Calculated properties

1. TaWN₂ (space group P3̄m1, no. 164): r2SCAN average volume per atom 10.4 Å³/atom
2. La₄TaAs₂Te (space group P2/m, no. 10): HSE12 average volume per atom 30.7 Å³/atom